Calculated properties

orthorhombic Co2Ni2SiSn [Pmc21, no. 26] | GGA-PBEsol | net moment 0.00 μB per atom
trigonal Hf3PtSe8 [P-3m1, no. 164], -3% biaxial strain in the (0001) plane | rev-vdW-DF2 | density of states within about 0.4 eV of the Fermi level 0.168 states/eV per atom | energy relative to the unstrained cell 21.23 meV/atom | mean in-plane stress, positive in tension -4.594 GPa